AlCr2Fe (F-43m), (110) facet, 4.0 Å thin film by PBEsol+DMFT -> long-time d-shell moment in the paramagnet (maximum over sites) 2.118 Bohr magnetons, maximum equal-time d-shell moment 2.854 Bohr magnetons
Pd4Ni2Ge2Si (Amm2), Ir substituting for Pd (site 1 of 3), 1 in 16 by hybrid DFT (HSE06) -> substitution energy 0.7 eV
Nb5Si3 (Fmmm), Cr substituting for Si (9-fold site), 1 in 12 by DFT-PBEsol -> near-Fermi-level density of states (DOS, window half-width ≈ 0.4 eV) 0.532 states/eV per atom
ordered GaTe0.5S0.5 (P-3m1), 2D sheet, 1-layer by HSE06+D3 -> average nearest-neighbor distance 2.469 Å, vertical distance between the top and bottom atoms 4.767 Å, a 3.838 Å
IrRhTi4 (P4/mmm), (101) facet, 8.7 Å thin film by DFT (LDA) -> near-Fermi-level density of states (DOS, window half-width ≈ 0.2 eV) 0.903 states/eV per atom
YNi2Sb2, (100) film, about 9 Å thick (on the ordered crystal's own axes), with Pd for the outermost Ni by DFT (r2SCAN) -> WF 4.4 eV
GeHf2Nb (P4/mmm) by DFT (r2SCAN) -> E_form -0.4 eV/atom
ordered HfAs0.5P0.5 (R3m) by PET-OMAD-S (machine-learned potential) -> Voigt–Reuss–Hill shear modulus 75.81 GPa, polycrystalline Young's modulus (Hill) 192.1 GPa, C11 210.7 GPa, C12 76.10 GPa, C13 111.3 GPa, C33 223.6 GPa
beta1-AlCu3, Bi replacing Al, sublattice concentration 1/8 by SCAN+rVV10 (remark: doubtful: it includes the strain energy of another functional's geometry) -> substitution energy 2.8 eV
MgMnP (P4/nmm), (100) facet, 3.7 Å thin film by PBEsol+DMFT -> long-time d-shell moment in the paramagnet (maximum over sites) 3.675 Bohr magnetons, maximum equal-time d-shell moment 3.778 Bohr magnetons
PuRu (Pm-3m), (110) surface, 11.7 Å film by DFT (LDA) (remark: doubtful) -> near-Fermi-level density of states (DOS, window half-width ≈ 0.2 eV) 2.776 states/eV per atom, spin polarization near the Fermi level 74.66 %, highest spin magnetic moment among all atomic sites 4.695 Bohr magnetons
CoNb (P63/mmc), (10-10) facet, 4.3 Å thin film by SevenNet-l3i5 (machine-learned potential) -> surface energy γ 2.2 J m⁻²
ordered PbSnSe0.5Te0.75S0.75 (C2/m) by r²SCAN+rVV10 (remark: doubtful: the cell and its end members may not have kept one structure) -> enthalpy of mixing ΔH_mix from the Cmmm end members Pb2Sn2SeTe3 and Pb2Sn2SeS3 19.67 meV per atom
ordered Li2Si0.5Ge0.5S3 (Cm) by N12 -> direction-averaged hole mass mh (harmonic mean) 1.091 m₀, median optical excitation energy 6.916 eV
Co2Ir3Ru2 (C2/m), (100) facet, 8.7 Å thin film by r²SCAN+rVV10 -> surface energy γ 2.9 J m⁻²
KO6RuTe (P312) by hybrid DFT (HSE06) (remark: not the ground state) -> volume 16 Å3/atom